Calculated properties

clean (2 × 1) Si(001) surface, band of the twist of SiH2 bonded to Ge and Si (mixed with the wag of SiH2 bonded to Ge and Si; one mode per cell) at the reacting site after the step Si2H6(g) → Si2H5* + H* (at the two atoms of one dimer (bare Si and bare Ge)), 2.4 nm² cell; DFT (PBEsol) (remark: not checked against measurements; the product may have lower forms; rough, from few k-points); infrared intensity (per cell, summed over both in-plane directions): 140 km/mol